Calculated properties

crystal & case & functional & remark & elevation gain of the departing fragment at 113.14 fs [Å] & elevation gain of the departing fragment at 149.85 fs [Å] & elevation gain of the departing fragment at 191.74 fs [Å] & elevation gain of the departing fragment at 234.13 fs [Å] & elevation gain of the departing fragment at 273.16 fs [Å] & elevation gain of the departing fragment at 316.35 fs [Å] \\
\hline
Cl-covered monoclinic HfO2(-111) with 2.3 terminal (on-top) and 6.9 bridging Cl per nm² & recoil ejection of HfCl from the surface, Hf at z_top − 2.16 Å (z_top = highest atom), HfCl kicked as one unit along the outward normal with its shared ligands, bonded to the surface via 4 Hf-O, 2 Hf-Cl and 2 Cl-Hf, A = 1.31 nm², T = 0 K, 22.87 eV recoil, single trajectory, fragment = kicked atoms + ligands that went with them − any that came off & r2SCAN molecular dynamics & may be off, as the trajectory didn't conserve energy well & 3.52 & 4.00 & 4.53 & 5.01 & 5.53 & 6.01 \\